First-principles data

When Ba2ZrHfO6 (space group P4/mmm, No. 123) is calculated with DFT-r2SCAN, the calculated band gap is 3.9 eV.
When TaW3C2 (space group P63/mmc) (-1.5% biaxial strain in the (10-10) plane) is calculated with DFT-PBEsol, the calculated band gap is 0.0 eV.
We ran DFT-r2SCAN on Rb2LiLuCl6 (space group R-3m) (on the lattice of Cs2LiLuCl6) and found that its calculated band gap is 5.9 eV.
When ScTaB2 (space group Pmn2_1, No. 31) (+1.5% biaxial (010) strain at constant perpendicular cell length) is calculated with DFT-PBEsol, the calculated band gap is 0.0 eV.
We ran DFT-PBEsol on PbGeSi14 (space group P-42m, No. 111) (-1% biaxial strain parallel to (100)) and found that its calculated band gap is 0.0 eV.
When HfSiC2 (space group P3m1, No. 156) (at the lattice parameters of TiSiC2) is calculated with HSEsol, the calculated band gap is 1.3 eV.
In experiments on unstrained Bi2S3 (Pnma), the band gap is 1.3 eV (direct). When Bi2S3 (space group R-3m, No. 166) (uniaxial strain ε = -2% along [11-20]) is calculated with PBEsol+D3(BJ), the calculated band gap is 0.3 eV.
Experiment gives Si0.5Ge0.5 (alloy, amorphous) an optical gap of 1.45 eV (film, hydrogenated a-Si,Ge:H, about 50 at.% Ge, glow discharge, Tauc plot). We ran GW (G0W0@PBE) on SiGe (space group P-6m2) and found that its calculated band gap is 0.9 eV.